Calculated properties

compound	system	theory	remark	(+/0) thermodynamic transition level above the valence band edge [eV]	dε(+1/0)/dP, referenced to the VBM [meV/GPa]	pressure coefficient of the (+1/0) transition level relative to the conduction band, as depth below the CBM [meV/GPa]
4H-CSi	Ga_{Si}–V_{C} center, most favourable atomic arrangement for each defect charge	HSE	not checked against measurements	2.10	-1	3